## Ba3SiSe (#74)
PBEsol results
bulk modulus B: 26 GPa

## SnTa4C2S (#187)
PET-MAD-S 1.6 (machine-learned potential) results
bulk modulus B: 171 GPa

## intermetallic V2CrMn (#225)
HSE06 results
bulk modulus B: 262 GPa

## Sc4GaC2Bi (P-6m2)
PET-OMat-S (machine-learned potential) results
bulk modulus B: 87 GPa

## zinc titanium selenide Zn2TiSe4 (#121)
PBEsol results
bulk modulus B: 34 GPa

## Ir7In (Fm-3m)
HSE06 results
bulk modulus B: 341 GPa

## Ni2FeCo (I-4m2)
PBEsol results
bulk modulus B: 226 GPa

## intermetallic La2Au6Zn (#164)
r2SCAN results
bulk modulus B: 95 GPa

## strontium bismuth iodide Sr2BiI (#123), on the lattice of Ca2BiI
WC results
bulk modulus B: 53 GPa

## wurtzite CdO, started as wurtzite
SevenNet-l3i5 (machine-learned potential) results
bulk modulus B: 99 GPa
experiment: CdO (monteponite, Fm-3m): bulk modulus 148 GPa (298 K, isothermal, K' fixed at 4)

## intermetallic Pd2Ni3In2 (#12)
MACE-MPA-0 (machine-learned potential) results
bulk modulus B: 130 GPa

## intermetallic Ti5WRe4 (#123), at 4 GPa
HSE06 results
bulk modulus B: 250 GPa

## Ag2SiTe3 (Imm2)
HSE06 results
bulk modulus B: 42 GPa

## intermetallic Nb6MnTl (#200)
PBEsol results
bulk modulus B: 190 GPa

## intermetallic IrRh2Fe3Cu2 (#69)
MACE-MPA-0 (machine-learned potential) results
bulk modulus B: 200 GPa

## InGa3AsBi3 (#38)
r2SCAN results
bulk modulus B: 45 GPa